Computed values

wurtzite aluminum nitride [No. 186], complex formed by Al-site Ca and Al-site Ca, charge -1, spin 1/2, about Cs symmetry, nucleus: Al with 4 N at 1.84 to 1.89 Å, 1.84 Å from the atom with the most spin, mean of 2 alike | HSE06 hybrid DFT (remark: the isotropic part lacks core polarization) | smallest-magnitude principal value of the ²⁷Al hyperfine tensor: -27.0 MHz | ²⁷Al principal hyperfine constant Aii (middle in magnitude): -29.5 MHz | aluminum-27 A-tensor principal value with the largest magnitude: -30.3 MHz
α-Al2O3 [R-3c], interstitial Ni, charge +1, spin 1/2, about Ci symmetry, nucleus: Al with 6 O at 1.83 to 1.99 Å, 3.7 Å from the atom with the most spin, mean of 2 alike | HSE06 hybrid DFT (remark: the isotropic part lacks core polarization) | smallest-magnitude principal value of the ²⁷Al hyperfine tensor: -0.65 MHz | ²⁷Al principal hyperfine constant Aii (middle in magnitude): -1.66 MHz | aluminum-27 A-tensor principal value with the largest magnitude: -1.73 MHz
3C-silicon carbide [No. 216], complex formed by Si-site Al and a missing C atom, 3C polytype, charge 0, spin 1/2, about Cs symmetry, nucleus: Al with 3 C at 1.96 to 1.97 Å, part of the defect, 3.1 Å from the atom with the most spin | HSE06 hybrid DFT (remark: the isotropic part lacks core polarization) | smallest-magnitude principal value of the ²⁷Al hyperfine tensor: -11.3 MHz | ²⁷Al principal hyperfine constant Aii (middle in magnitude): -14.2 MHz | aluminum-27 A-tensor principal value with the largest magnitude: -16.2 MHz